First-principles data

| crystal | symmetry | method | result |
|---|---|---|---|
| C19H31ClN2O | P1 | r²SCAN+rVV10 | electron effective mass 15.00 mₑ |
| Ba2N2Se | C2/c, no. 15 | r²SCAN+rVV10 | bulk elastic modulus 45 GPa |
| Ti2Fe3Si4 | Cmce, no. 64 | r2SCAN | ρλ figure of merit along the worst transport axis 46.6 ×10⁻¹⁶ Ω m²; transport spin polarization P_t 0.0 % |
| Co2NiCuN | P4/mmm | r2SCAN | absorption cross section per unit volume of a small sphere in water from 400 to 700 nm 17 μm²/μm³; absorption cross section per unit volume of a small sphere in water from 700 to 1350 nm 6.0 μm²/μm³ |
| thorium digermanide (ThGe2) | Cmmm, no. 65 | r2SCAN | V/N 24 A^3/atom |
| Ti5Co6Zn | Immm | r2SCAN | D(E_F) 0.33 per eV per atom |
| CaYbBr4 | C2/m, no. 12 | r²SCAN+rVV10 | m*_h,b 22 mₑ |
| BiCdO2F | P21/m | r²SCAN+rVV10 | in-plane effective electron mass m*_e,∥ 1.1 mₑ; n-type DOS effective mass 1.5 mₑ; effective density of states in the conduction band at 300 K 4.5e+19 cm⁻³; spacing of the two lowest CBs 1.20 eV; effective mass of a hole (m*_h) 1.7 mₑ; in-plane effective mass of holes 1.4 mₑ |
| LaYRh4Ge4 | P4/mmm, no. 123 | r2SCAN | Bader volume averaged over La sites 21.1 Å³; Bader volume averaged over Y sites 15.6 Å³; Bader volume averaged over Rh sites 18.8 Å³; Bader volume averaged over Ge sites 17.1 Å³ |
| La2RuIr3Sb4 | P-4m2, no. 115 | r2SCAN | mean net atomic charge of La from Bader analysis 1.61 e; mean net atomic charge of Ru from Bader analysis -0.51 e; mean net atomic charge of Ir from Bader analysis -1.26 e; mean net atomic charge of Sb from Bader analysis 0.27 e |
| Sr2AgAu3Ga4 | P-4m2, no. 115 | r2SCAN | Sr 4d contribution to N(E_F) in states per eV per Sr atom 0.51; Ag 4d contribution to N(E_F) in states per eV per Ag atom 0.070; Au 5d contribution to N(E_F) in states per eV per Au atom 0.10; Ga 4s contribution to N(E_F) in states per eV per Ga atom 0.046; Ga 4p contribution to N(E_F) in states per eV per Ga atom 0.56 |
| HfCuGe | P6_3/mmc, no. 194 | r2SCAN | EFG V_zz (Hf) -16.3 ×10²¹ V/m²; EFG asymmetry parameter η at the Hf site 0.00; abs(C_Q) for Hf 1330 MHz; maximum hafnium nuclear quadrupole resonance (NQR) frequency 285 MHz; EFG V_zz (Cu) 0.58 ×10²¹ V/m²; EFG asymmetry parameter η at the Cu site 0.00 |